Simulation summary

compound & system & method & remark & result \\
\hline
F absorbed interstitially just under the (110) surface of Nb & 1.6 F atoms/nm², most stable site 2.15 to 4.3 Å deep & r²SCAN+rVV10 on rescaled rev-vdW-DF2 geometries & the same calculation in rev-vdW-DF2 missed its lab check on pure metals & E$_{abs}$ of F (gas ref. HF − 0.5 H$_{2}$, exothermic negative) 0.37 eV; ΔE vs. F(ads) 2.70 eV \\
S absorbed interstitially just under the (100) surface of W & 1.2 S atoms/nm², most stable site 2.15 to 4.3 Å deep & r²SCAN+rVV10 on rescaled rev-vdW-DF2 geometries & the same calculation in rev-vdW-DF2 missed its lab check on pure metals; a host atom moved far off its site & S incorporation energy referenced to gaseous H$_{2}$S minus H$_{2}$ (negative means exothermic) 3.12 eV; ΔE vs. S(ads) 6.30 eV \\
subsurface interstitial O under the Si/Ti-terminated C54-TiSi2(131) surface & axes a < b < c, 1.4 O atoms/nm², most stable site up to 2.15 Å deep & BEEF-vdW on rescaled rev-vdW-DF2 geometries & the same calculation in rev-vdW-DF2 missed its lab check on pure metals; run without spin, though it may be magnetic & O incorporation energy referenced to gaseous H$_{2}$O minus H$_{2}$ (negative means exothermic) 0.41 eV; ΔE vs. O(ads) 2.23 eV \\
Si-terminated PtSi(011) with subsurface interstitial S & axes b < a < c, 1.3 S atoms/nm², most stable site up to 2.37 Å deep & RPBE on rescaled rev-vdW-DF2 geometries & the same calculation in rev-vdW-DF2 missed its lab check on pure metals; a host atom moved far off its site; metastable, as a structure with a displaced host atom lies lower & S incorporation energy referenced to gaseous H$_{2}$S minus H$_{2}$ (negative means exothermic) 3.37 eV; ΔE vs. S(ads) 3.97 eV \\
subsurface interstitial P under the Si-terminated Mo3Si(110) surface & 1.5 P atoms/nm², most stable site up to 2.15 Å deep & RPBE on rescaled rev-vdW-DF2 geometries & the same calculation in rev-vdW-DF2 missed its lab check on pure metals; a host atom moved far off its site; metastable, as a structure with a displaced host atom lies lower & E$_{abs}$ = E(host + P) − E(host) − [E(PH$_{3}$, gas) − 3/2 E(H$_{2}$, gas)] 1.95 eV; ΔE vs. P(ads) 2.90 eV \\
C absorbed interstitially below the ferromagnetic Ni(111) surface & 2.1 C atoms/nm², most stable site up to 2.15 Å deep & BEEF-vdW on rescaled rev-vdW-DF2 geometries & the same calculation in rev-vdW-DF2 missed its lab check on pure metals & E$_{abs}$ (C reference: CH$_{4}$(g) − 2 H$_{2}$(g), exothermic if < 0) 1.73 eV; ΔE vs. C(ads) -0.49 eV \\
subsurface P interstitial in tetragonal MoSi$_{2}$(110), Mo/Si-terminated & 1.9 P atoms/nm², most stable site 2.15 to 4.3 Å deep & BEEF-vdW on rescaled rev-vdW-DF2 geometries & the same calculation in rev-vdW-DF2 missed its lab check on pure metals; metastable, as a structure with a displaced host atom lies over 1 eV lower & E$_{abs}$ = E(host + P) − E(host) − [E(PH$_{3}$, gas) − 3/2 E(H$_{2}$, gas)] 5.26 eV; ΔE vs. P(ads) 6.97 eV \\
interstitial S beneath the Ni-terminated (100) surface of δ-Ni$_{2}$Si & axes b < a < c, 1.9 S atoms/nm², most stable site up to 2.15 Å deep & RPBE on rescaled rev-vdW-DF2 geometries & the same calculation in rev-vdW-DF2 missed its lab check on pure metals; the clean slab may be magnetic; a host atom moved far off its site & S incorporation energy referenced to gaseous H$_{2}$S minus H$_{2}$ (negative means exothermic) 1.59 eV \\
subsurface interstitial S under the Pt(111) surface & 2.1 S atoms/nm², most stable site up to 2.15 Å deep & BEEF-vdW on rescaled rev-vdW-DF2 geometries & the same calculation in rev-vdW-DF2 missed its lab check on pure metals & S incorporation energy referenced to gaseous H$_{2}$S minus H$_{2}$ (negative means exothermic) 0.75 eV; ΔE vs. S(ads) 2.54 eV \\
H absorbed interstitially just under the (100) surface of Mo & 1.3 H atoms/nm², most stable site 2.15 to 4.3 Å deep & r²SCAN+rVV10 on rescaled rev-vdW-DF2 geometries & - & ΔE$_{abs}$ for ½ H$_{2}$(g) → H(abs) (exothermic negative) 0.42 eV \\
O absorbed interstitially just under the (100) surface of Ir & 1.7 O atoms/nm², most stable site up to 2.15 Å deep & BEEF-vdW on rescaled rev-vdW-DF2 geometries & the same calculation in rev-vdW-DF2 missed its lab check on pure metals; the real surface reconstructs, unlike this one & O incorporation energy referenced to gaseous H$_{2}$O minus H$_{2}$ (negative means exothermic) 3.74 eV; ΔE vs. O(ads) 3.20 eV \\
P absorbed interstitially just beneath the TiSi(210) surface with Si/Ti termination & axes b < c < a, 1.0 P atoms/nm², most stable site up to 2.15 Å deep & RPBE on rescaled rev-vdW-DF2 geometries & the same calculation in rev-vdW-DF2 missed its lab check on pure metals; metastable, as a structure with a displaced host atom lies over 1 eV lower & E$_{abs}$ = E(host + P) − E(host) − [E(PH$_{3}$, gas) − 3/2 E(H$_{2}$, gas)] 2.05 eV; ΔE vs. P(ads) 2.74 eV \\